Q: What does r2SCAN+rVV10 give for HfCl4 adsorbed on a full inhibitor layer of butylphosphonic acid (bound by BuPO3H2 + OH* → PC4H10O3* + H2O; 3.3 per nm²), less one molecule per cell, on amorphous HfO₂ surface bearing 6.7 OH groups per nm² (1.19 nm² supercell) (remark: one patch of a glass that a learned potential made)?
A: The smallest separation between an Hf atom of the molecule and an P atom of an inhibitor is 2.88 Å, the smallest separation between an Hf atom of the molecule and an O atom of an inhibitor is 2.17 Å, the z(Hf, precursor) − z(top heavy atom, undisturbed layer) is -2.6 Å and the sum of the Bader net atomic charges over the adsorbed molecule is -0.11 e.